Computed values

PBEsol on HSE06 geometries predicts that the $\mathrm{S_{O}}$–$\mathrm{Zr_{Si}}$ pair in α-quartz silica (charge +3, spin 1/2, about C1 symmetry, nucleus: Si with 3 O at 1.59 Å and 1 S at 2.34 Å, 2.34 Å from the atom with the most spin) (remark: the isotropic part lacks core polarization) has a ²⁹Si Fermi contact term of 19.3 MHz and an anisotropic part b of the silicon-29 hyperfine interaction (where A∥ = a + 2b) of 0.54 MHz.

transition-state theory on HSE06-D3(BJ)//r²SCAN+rVV10 gives the ligand transfer F* + SiCl4 → Cl* + SiFCl3, which hands Cl to the added Zn atom (originally bonded to 5 F) on ZnF$_{2}$(110) surface with one added formula unit of ZnF$_{2}$ (cell area 1.65 nm²) (remark: r2SCAN+rVV10 missed its lab check on barriers; a barrierless path may exist) a log10 of the rate constant (s⁻¹) from the adsorbed state at 150 °C of 10.4, a log10 of the rate constant (s⁻¹) from the adsorbed state at 250 °C of 10.7 and a log10 of the rate constant (s⁻¹) from the adsorbed state at 350 °C of 10.9.

ωB97M-V//r²SCAN+rVV10 gives the ligand transfer F* + Hhfac → hfac* + HF, which hands hfac to a top Sn atom (originally bonded to 6 F) on SnF$_{4}$(001) (cell area 1.65 nm²) (remark: r2SCAN+rVV10 missed its lab check on barriers; a higher saddle may lie on the way; a more strongly bound state lies off this path) an overall barrier including desorption (largest rise from any state to a later one) of 0.60 eV.

harmonic transition-state theory on RPBE//rev-vdW-DF2 gives the elementary step Si$_{3}$H$_{8}$* → SiH$_{3}$SiH$_{2}$SiH$_{2}$* + H* on the Si termination of Mo$_{3}$Si(110) at 14.8 nm⁻² F precoverage (A = 1.35 nm²) (remark: the surface itself rearranges; the layer rearranges into a lower form than its reference; the layer has a lower arrangement that the search missed; counts from the reactant's rearranged layer; the top may be too high, as its layer is in a higher form than the reactant's; may include a further rebuilding of the surface) a log10 of the reverse reaction rate per site in s⁻¹ at unit coverages and 300 °C of 5.0.

ωB97M-V//r²SCAN+rVV10 gives WCl$_{5}$ adsorbed on aminated monoclinic HfO$_{2}$ (001) with surface densities of 3.8 bridging NH$_{2}$ and 3.8 bridging OH per nm² (intact molecule, surface coverage 0.95 nm^-2) (remark: not checked against measurements; partly dissociated, with a bond stretched by over 18%; the surface is metastable, as it has a lower form) an adsorption energy, defined as E(adsorbate/surface) − E(surface) − E(free adsorbate) of -2.31 eV.

harmonic transition-state theory on RPBE//rev-vdW-DF2 gives the Si$_{2}$H$_{6}$* → 2 SiH$_{3}$* step on the Si-terminated CoSi$_{2}$(111) surface at a precoverage of 6.3 CH$_{2}$CHCH$_{2}$ per nm² (A = 1.12 nm²) (remark: the surface itself rearranges; the search may have missed a lower arrangement of the layer; no saddle, and the path may rise further; the reactant is unbound in this method, so this means little) a log10(k$_{1}$/s⁻¹), forward step, T = 200 °C of -16.4, a log10(k$_{1}$/s⁻¹), forward step, T = 300 °C of -11.0 and a log10(k$_{1}$/s⁻¹), forward step, T = 400 °C of -7.2.

rev-vdW-DF2 predicts that the reaction Al(N(CH3)2)(acac)* → Al(N(CH3)2)* + acac* on Al-terminated NiAl(100) (acac: acetylacetonate) has an Al-O bond length in the transition state (breaking bond) of 2.71 Å, a TS imaginary mode frequency with a frozen slab (absolute value) of 53 cm⁻¹, a Bader charge on the adsorbate in the transition state (net) of -2.30 e and a ΔE$_{ZPE}$‡ for the forward reaction of 0.00 eV.

r²SCAN+rVV10 predicts that the ligand transfer O* + GeF4 → O-GeF3* + F*, which hands F to a top Zn atom (originally bonded to 3 O) on bare (10$\bar{1}$0) face of hexagonal wurtzite ZnO (cell area 1.34 nm²) (remark: not checked against measurements; a higher saddle may lie on the way; the saddle covers only a later part of the step) has an E$_{a}$ from the adsorbed state of 0.75 eV and a saddle-point energy relative to the separated reactants of -1.83 eV.

PBEsol on HSE06 geometries gives the $\mathrm{Al_{Zr}}$–$\mathrm{H_{i}}$ pair in HZO (Pc) (polar orthorhombic phase, Hf and Zr in alternate (001) planes, charge +1, spin 1/2, about C1 symmetry, nucleus: Al with 5 O at 1.85 to 1.97 Å and 1 H at 2.13 Å, part of the defect, 2.52 Å from the atom with the most spin) (remark: a lower, rearranged state exists) a ²⁷Al C$_{Q}$ of 5.26 MHz and a spin density integrated over the atom's Voronoi cell of 0.000 electrons.

TASK gives an As vacancy near the interface of HfO2 on Ga-terminated GaAs(001) (1.8 Å into the GaAs from interface 1, the upper cation-terminated (001) face of GaAs against HfO2, at a site bonded to 4 Ga) (remark: one site in one model; includes a wider rearrangement of the stack; not converged with the cell's size; the same calculation in HSE06 missed its lab check) a disproportionation energy U_eff for 2 D^q → D^(q+1) + D^(q−1), q = -1 of 0.91 eV.

PBEsol on HSE06 geometries gives the $\mathrm{Hf_{Al}}$–$\mathrm{Va_{N}}$ pair in aluminum nitride (charge -1, spin 1/2, about C1 symmetry, nucleus: Hf with 4 N at 2.09 to 2.93 Å, part of the defect and with the most spin) a spin density integrated over the atom's Voronoi cell of 0.303 electrons.

DD-RSH-CAM predicts that $\mathrm{K_{Sn}}$ in rutile tin dioxide (P4$_{2}$/mnm) (remark: the host's gap may be too wide) has a charge-state transition level (+1/0) referenced to the VBM of 1.95 eV, a charge-state transition level (+1/0) under the CBM of 2.19 eV, a charge-state transition level (0/-1) referenced to the VBM of 2.22 eV and a charge-state transition level (0/-1) under the CBM of 1.93 eV.

PW6B95-D3(BJ)//ωB97X-D3(BJ) predicts that the protonolysis reaction RhCl₃ + HN(CH₃)₂ → Rh(N(CH₃)₂)Cl₂ + HCl in the gas phase (remark: the same calculation in ωB97M-V missed its lab check on activation energies; a ground state's spin is unsure) has an enthalpy of activation at 298 K (triplet pathway, from separated reactants) of -17.4 kJ/mol.

DFT (LDA) predicts that polar orthorhombic (Pca21) HfO2 with Ag on 6.25% of the cation sites and compensating vacancies on 4.69% of the O sites (stress-free, one quasi-random Hf30Ag2O61 cell, single domain, axis 1 the long one and 3 along the polarization as counted from fluorite) (remark: not checked against measurements) has a second-order elastic constant C44 of 57 GPa, a second-order elastic constant C55 of 65 GPa and a second-order elastic constant C66 of 89 GPa.

rev-vdW-DF2 with HSE06 band edges predicts that $\mathrm{Ir_{As}}$ in alpha-arsenic telluride (at the 4i position with 6 Te nearest neighbours, average bond length 2.87 Å, with elemental reservoirs) (remark: a lower state may be missing; not checked against measurements) has an energy of defect formation with the Fermi level at the gap centre of -0.46 eV and a q minimizing the formation energy E$_{f}$(q) at E$_{F}$ = E$_{g}$/2 above the VBM of 0.00 e.

hybrid DFT (HSE06) gives $\mathrm{Co_{Y}}$ in cubic yttrium oxide (Ia$\bar{3}$) (charge +2, spin 3, on the Y site with 6 O at a mean 2.28 Å, about C1 symmetry, nucleus: Y with 6 O at 2.20 to 2.45 Å, 3.81 Å from the atom with the most spin) (remark: hardly checked against measurements for such a metal; a lower, rearranged state exists; the isotropic part lacks core polarization) a smallest-magnitude principal value of the ⁸⁹Y hyperfine tensor of 0.75 MHz, an intermediate-magnitude principal component of A(⁸⁹Y) of 1.30 MHz and an yttrium-89 principal hyperfine coupling of greatest magnitude of 1.34 MHz.